Calculated properties

Task: estimate the B2GP-PLYP-D3(BJ)//ωB97X-D3(BJ) result for the gas-phase ion-pair formation e⁻ + TeMe(OSiMe3) → TeMe⁻ + OSiMe3⁺ (rearranged) + e⁻ (remark: not checked against measurements).
Answer: thermochemical threshold E_th(0 K) 7.13 eV

Task: estimate the CCSD(T)//ωB97X-D3(BJ) result for the gas-phase dissociative ionization e⁻ + GaCpCl2 → GaCl2 + Cp⁺ + 2 e⁻ (remark: not checked against measurements).
Answer: thermochemical threshold E_th(0 K) 11.12 eV

Q: What does ωB97M-V//ωB97X-D3(BJ) give for the gas-phase ion-pair formation e⁻ + PMe2(NiPr2) → PMe2⁻ + NiPr2⁺ (rearranged) + e⁻ (remark: not checked against measurements)?
A: The thermochemical threshold E_th(0 K) is 6.96 eV.

Q: What does ωB97M-V//ωB97X-D3(BJ) give for the gas-phase dissociative ionization e⁻ + Hf(MeCp)(NMe2) → Hf(MeCp) + NMe2⁺ (rearranged) + 2 e⁻ (remark: not checked against measurements; a ground state's spin is unsure; spin-contaminated)?
A: The thermochemical threshold E_th(0 K) is 9.61 eV.

Q: What does B2GP-PLYP-D3(BJ)//ωB97X-D3(BJ) give for the gas-phase dissociative ionization e⁻ + BCl2(hfac) → BCl2⁺ + hfac + 2 e⁻ (hfac: hexafluoroacetylacetonato) (remark: not checked against measurements)?
A: The thermochemical threshold E_th(0 K) is 12.88 eV.

Q: What does PBE0-D3(BJ)//ωB97X-D3(BJ) give for the gas-phase dissociative electron attachment e⁻ + Fe(CO)4(PMe3) → Fe(CO)4⁻ + PMe3 (remark: not checked against measurements; the double hybrid and the other functionals disagree)?
A: The thermochemical threshold E_th(0 K) is -0.10 eV.

Task: estimate the r2SCAN-D4//ωB97X-D3(BJ) result for the gas-phase dissociative ionization e⁻ + YCp2(SH) → YCp2 + SH⁺ + 2 e⁻ (remark: not checked against measurements).
Answer: thermochemical threshold E_th(0 K) 14.57 eV

Q: What does CCSD(T)//ωB97X-D3(BJ) give for the gas-phase dissociative electron attachment e⁻ + WCl5(OH) → WCl5⁻ + OH (remark: not checked against measurements; some of this molecule's thresholds have a large triples correction)?
A: The thermochemical threshold E_th(0 K) is -0.57 eV.

Task: estimate the ωB97M-V//ωB97X-D3(BJ) result for the gas-phase dissociative ionization e⁻ + V(SMe)4 → V(SMe)3 + SMe⁺ (rearranged) + 2 e⁻ (remark: not checked against measurements; far from the other functionals).
Answer: thermochemical threshold E_th(0 K) 10.19 eV

Task: estimate the r2SCAN-D4//ωB97X-D3(BJ) result for the gas-phase dissociative electron attachment e⁻ + Ge(NH2)(dmamp) → Ge(dmamp)⁻ (rearranged) + NH2 (dmamp: 1-dimethylamino-2-methyl-2-propoxo) (remark: not checked against measurements).
Answer: thermochemical threshold E_th(0 K) 3.06 eV

Q: What does ωB97M-V//ωB97X-D3(BJ) give for the gas-phase dissociative electron attachment e⁻ + Mg(NH2)(NHtBu) → Mg(NHtBu)⁻ + NH2 (remark: not checked against measurements)?
A: The thermochemical threshold E_th(0 K) is 2.55 eV.

Q: What does PBE0-D3(BJ)//ωB97X-D3(BJ) give for the gas-phase dissociative ionization e⁻ + Co(NH2)(cod) → Co(NH2) + cod⁺ + 2 e⁻ (cod: 1,5-cyclooctadiene) (remark: not checked against measurements)?
A: The thermochemical threshold E_th(0 K) is 10.41 eV.

Q: What does r2SCAN-D4//ωB97X-D3(BJ) give for the gas-phase dissociative electron attachment e⁻ + LaCl3(NMe3) → LaCl2(NMe3)⁻ + Cl (remark: not checked against measurements; a ground state's spin is unsure)?
A: The thermochemical threshold E_th(0 K) is 4.98 eV.

Q: What does r2SCAN-D4//ωB97X-D3(BJ) give for the reaction Mn(CF3)(CO)4(g) + e⁻ → Mn(CO)4(g) + CF3⁺(g) + 2e⁻ (remark: not checked against measurements; a ground state's spin is unsure)?
A: The thermochemical threshold E_th(0 K) is 11.71 eV.

Task: estimate the r2SCAN-D4//ωB97X-D3(BJ) result for the gas-phase dissociative ionization e⁻ + TeCl(OtBu) → TeCl + OtBu⁺ (rearranged) + 2 e⁻ (remark: not checked against measurements).
Answer: thermochemical threshold E_th(0 K) 8.11 eV

Q: What does CCSD(T)//ωB97X-D3(BJ) give for the gas-phase ion-pair formation e⁻ + SiMe2F(NHSiMe3) → SiMeF(NHSiMe3)⁺ + CH3⁻ + e⁻ (remark: not checked against measurements)?
A: The thermochemical threshold E_th(0 K) is 10.03 eV.

Task: estimate the ωB97M-V//ωB97X-D3(BJ) result for the gas-phase dissociative electron attachment e⁻ + AsMe2(SiMe3) → AsMe2 + SiMe3⁻ (remark: not checked against measurements).
Answer: thermochemical threshold E_th(0 K) 1.95 eV

Task: estimate the PBE0-D3(BJ)//ωB97X-D3(BJ) result for the gas-phase electron-impact dissociative ionization e + Ru(PF3)5 → Ru(PF3)4⁺ + PF3 + 2e (remark: not checked against measurements).
Answer: thermochemical threshold E_th(0 K) 9.36 eV

Q: What does ωB97M-V//ωB97X-D3(BJ) give for the gas-phase dissociative ionization e⁻ + Co(CO)(NO)(PMe3) → Co(NO)(PMe3)⁺ + CO + 2 e⁻ (remark: not checked against measurements; spin-contaminated; a ground state's spin is unsure)?
A: The thermochemical threshold E_th(0 K) is 7.17 eV.

Q: What does CCSD(T)//ωB97X-D3(BJ) give for the gas-phase ion-pair formation e⁻ + TaCl3(OEt) → TaCl3⁻ + OEt⁺ (rearranged) + e⁻ (remark: not checked against measurements; a ground state's spin is unsure)?
A: The thermochemical threshold E_th(0 K) is 9.56 eV.

Task: estimate the ωB97M-V//ωB97X-D3(BJ) result for the gas-phase ion-pair formation e⁻ + Sb(SiMe3)Cl2 → Sb(SiMe3)Cl⁺ (rearranged) + Cl⁻ + e⁻ (remark: not checked against measurements).
Answer: thermochemical threshold E_th(0 K) 6.99 eV

Task: estimate the ωB97M-V//ωB97X-D3(BJ) result for the gas-phase dissociative ionization e⁻ + Co(vtms)(CO)2(NO) → Co(vtms)(CO)2⁺ + NO + 2 e⁻ (vtms: vinyltrimethylsilane) (remark: not checked against measurements; far from the other functionals; spin-contaminated).
Answer: thermochemical threshold E_th(0 K) 7.52 eV

Task: estimate the r2SCAN-D4//ωB97X-D3(BJ) result for the gas-phase dissociative ionization InCl2(hmds) + e⁻ → InCl2 + hmds⁺ (rearranged) + 2 e⁻ (hmds: bis(trimethylsilyl)amido) (remark: not checked against measurements).
Answer: thermochemical threshold E_th(0 K) 8.84 eV

Task: estimate the B2GP-PLYP-D3(BJ)//ωB97X-D3(BJ) result for the gas-phase dissociative electron attachment e⁻ + Ti(CH2tBu)Cl3 → Ti(CH2tBu)Cl2⁻ (rearranged) + Cl (remark: not checked against measurements).
Answer: thermochemical threshold E_th(0 K) 2.86 eV